First-principles data

Calculations on Tc₂P₃(1 0 0) surface in C2/m (15.3 Å film) with PBEsol yield a density of states within about 0.2 eV of the Fermi level of 0.400 states/eV per atom.

With vdW-DF, we obtain for CoNi₃Cu₃ in Imm2 a net magnetic moment of 0.38 μB/atom.

With HSE06, we obtain for Ba₄SnTe₃S₁₂ in Pm a computed band gap of 1.69 eV.

Calculations on a neutral H interstitial in CuPbAsS3 in Pmn21 (24-atom cell) with SCAN+rVV10 yield a computed widest gap near the Fermi level of 0.370 eV and a computed gap between filled and empty levels of 0.370 eV. Measurements on undoped CuPbAsS3 (Pmn21) find a band gap of 1.33 eV (295 K).

With r2SCAN, we obtain for Cs₂Al₂P₂S(0 1 0) surface in C2/m (5.9 Å film) an ionization energy of 3.82 eV.

With PBEsol, we obtain for a neutral vacant Zn site in BaCaZnS₃ in Cmcm (36-atom cell) (remark: doubtful: the moment doesn't fit the electron count, so bands are partly filled on this k-mesh) a net spin moment of the cell of 1.001 μB and a largest spin moment on one atom of 0.225 μB.

With PBEsol, we obtain for substitutional Ag on the Mo site in scheelite-type BaMoO₄ in I4₁/a (1 in 4) a substitution energy of 13.51 eV.

Calculations on a neutral Se vacancy in CuAlSe2 in P42/m (32-atom cell) with HSE06 yield a computed widest gap near the Fermi level of 3.300 eV and a computed gap between filled and empty levels of 3.300 eV. Experimentally, undoped CuAlSe2 (chalcopyrite, I-42d) has a band gap of 2.65 eV (110 K, direct).

With PET-MAD-S 1.6 (machine-learned potential), we obtain for the (100) surface of Ba3Al4 in Immm (11.4 Å film) a surface energy of 0.71 J/m2.

Calculations on substitutional O on the S site (site 1 of 2) in Sc₆Ge₂PS₃ in P1̄ (1 in 9) with GAM yield a density of states within about 0.4 eV of the Fermi level of 0.303 states/eV per atom.

With r2SCAN, we obtain for substitutional Ga on the Al site (4-fold site) in La₂Pd₄ZnAl₃ in C222 (1 in 9) a density of states within about 0.4 eV of the Fermi level of 0.631 states/eV per atom.

Calculations on L10 CoPt with WC yield a computed band gap of 0.00 eV. In the lab, CoPt (phase not stated) shows a band gap of 0 eV (metallic, no gap).

With PBEsol, we obtain for TiTaNi₂AlSi₃ in Pmm2 a density of states within about 0.4 eV of the Fermi level of 0.591 states/eV per atom, a shear modulus (Hill average) of 85.39 GPa, a Young's modulus (Hill average) of 219.7 GPa, a highest zone-centre vibration of the computed cell of 410.2 cm⁻¹, a Poisson's ratio (Hill average) of 0.286 and a longitudinal speed of sound in a polycrystal of 6.326 km/s.

Calculations on substitutional Se on the O site (site 6 of 8) in V₃GaO₈ in P1 (1 in 24) with rMS-RPBEl (remark: doubtful: the cells may differ in a second way, such as a distortion that only some of them made, so their differences needn't come from the stated change) yield a computed widest gap near the Fermi level of 0.279 eV and a computed gap between filled and empty levels of 0.279 eV.

With r2SCAN+D3(BJ)-ATM+SOC, we obtain for Ta₂RuPt(1 0 0) surface in I4/mmm (8.1 Å film) a work function of 4.63 eV.

With optB88-vdW, we obtain for the (010) surface of TaRuSi in Pnma (7.7 Å film) a density of states within about 0.2 eV of the Fermi level of 0.877 states/eV per atom.

Calculations on substitutional In on the Ge site (next to 6 Cu and 3 Sc) in ScCuGe in P6̄2m (16.7% In) with WC yield a density of states within about 0.4 eV of the Fermi level of 0.338 states/eV per atom.

With r2SCAN, we obtain for neutral antisite Se on the Te sublattice in Hg₂Zn₂Se₃Te in P4̄m2 (32-atom cell, from the pure elements) a formation energy of -0.27 eV.

Calculations on PdB11Si4 in P1 (far pair) with r2SCAN (remark: doubtful: the reference from which the result counts may be unsound) yield an interaction energy of the pair (negative for attraction) of -2.050 eV.

Calculations on a neutral vacant Al site (site 3 of 4) in In₄Al₄PAs₇ in R3m (48-atom cell) with r2SCAN (remark: doubtful: the moment doesn't fit the electron count, so bands are partly filled on this k-mesh) yield a net spin moment of the cell of 0.875 μB and a largest spin moment on one atom of 0.075 μB.

Calculations on ScAg₈Zn₂(1 1 0) surface in C2/m (4.0 Å film) with PET-OMAD-S (machine-learned potential) yield a surface energy of 1.33 J/m2.

Calculations on substitutional Cl on the S site (site 5 of 6) in W₂MoS₆ in P1 (1 in 24) with rVV10 yield a net spin moment of the cell of 1 μB and a largest spin moment on one atom of 0.299 μB.

Calculations on Ag₂CdSnTe₂SSe in P1 with mBJ yield a mean electron effective mass of 0.14 m_e.

Calculations on the (010) surface of Sr3Cd2P4 in C2/m (8.6 Å film) with PET-OMat-S+D3(BJ) (machine-learned potential) yield a surface energy of 0.98 J/m2.

With HSE06, we obtain for the (001) surface of Ba2PN3 in P-1 (18.8 Å film) an electron affinity of 0.91 eV.

With r2SCAN, we obtain for Rb₂CdCl₂Br₂(1 0 0) surface in I4/mmm (10.4 Å film) a surface energy of 0.19 J/m2.

Calculations on Mn₂Fe₅Al(1 0 0) surface in I4/mmm (5.8 Å film) with PBEsol (remark: doubtful) yield a density of states within about 0.2 eV of the Fermi level of 1.232 states/eV per atom, a spin polarisation near the Fermi level of 3.85 % and a largest spin moment on one atom of 2.568 μB.

With rev-vdW-DF2, we obtain for Pt substituting for Nb in C15 NbCr2 in Fd-3m (1 in 8) (remark: doubtful: it includes the strain energy of another functional's geometry) a substitution energy of -0.54 eV.

Calculations on ordered MgS₀.₂Te₀.₈ in I4̄m2 with PET-MAD-S 1.6+D3(BJ) (machine-learned potential) yield a shear modulus (Hill average) of 14.09 GPa, a Young's modulus (Hill average) of 37.78 GPa, an elastic constant C11 of 62.85 GPa, an elastic constant C12 of 21.93 GPa, an elastic constant C13 of 34.19 GPa and an elastic constant C33 of 49.52 GPa.

With r2SCAN+SOC, we obtain for substitutional Zn on the Ag site in BaSr₂Ag₆ in P6/mmm (1 in 18) (remark: doubtful: it includes the strain energy of another functional's geometry) a substitution energy of 0.06 eV.

With r2SCAN, we obtain for the (110) surface of VMnAl2 in F-43m (8.3 Å film) (remark: doubtful) a mean distance to the nearest neighbour of 2.531 Å, a distance between the film's outermost nuclei of 6.982 Å and a shortest distance between two atoms of 2.507 Å.

Calculations on a neutral native In interstitial in La₃RhPt₂In₃ in P31m (27-atom cell, from the pure elements) with vdW-DF2 (remark: doubtful: it includes the strain energy of another functional's geometry) yield a formation energy of 5.02 eV.